DFT results

Compound; Case; Method; Remark; O 1s XPS binding energy shift (initial-state approximation) referenced to the mean of all O sites in the defect-free film [eV]; Initial-state O 1s core-level shift (CLS) from the same atom's binding energy in the pristine structure [eV]
am-InGaZnO4; "O atom (bonded to 1 In, 1 Ga and 1 Zn; 2.99 Å from the defect) at interstitial H (charge -1; as a hydroxyl; nearest metals Zn at 2.2 Å, Zn at 2.4 Å, In at 2.8 Å, Ga at 2.9 Å and Zn at 3.1 Å)"; r²SCAN; "not checked against measurements; a learned potential made the glass; metals trap two of the electrons, and in HSE06 such forms are almost never as stable as charge +1; includes a lasting rearrangement of the glass; without the cell's charged background, about 0.2 eV higher per unit of positive charge; with the core hole its sign may differ"; -0.28; -0.12